According to DD-PBE0 on r²SCAN geometries, an extra La atom in amorphous SiOₓ with x = 1.5 (q = +1, midgap Fermi level, mean over the most stable site in each supercell) (remark: not checked against measurements; the glass is a bond-switching model) has an insertion energy relative to an isolated La atom of -4.27 eV.
At the HSE06 on r²SCAN geometries level, an excess In atom in non-crystalline InGaZnO4 (q = +3, midgap Fermi level, mean over the most stable site in each supercell) (remark: not checked against measurements; a learned potential made the glass) shows an insertion energy relative to an isolated In atom of -5.49 eV.
According to optB86b-vdW on r²SCAN geometries, a substitutional Mg impurity at the Si site in TiSi2 (Fddd, No. 70) (rich limits from the elemental reference phases or the onset of spontaneous vacancy formation, neglecting secondary compound phases) (remark: not checked against measurements) has a dissolution energy of Mg from bulk Mg (Ti-rich) of 0.74 eV and a dissolution energy of Mg from bulk Mg (Si-rich) of 1.56 eV.
According to r²SCAN on r²SCAN+rVV10 geometries, one Ar atom in fluorine-doped silicate glass (SiOF) with 7 at% F (Si36F8O68 supercell) (min.-energy site, 1 cell, d(center–nearest atom) = 3.13 Å in pristine glass, min. contact d(Ar···O) = 3.19 Å) (remark: not checked against measurements; the glass is a bond-switching model) has a ΔE_sol (free gas → dissolved state, negative if exothermic) of -0.06 eV.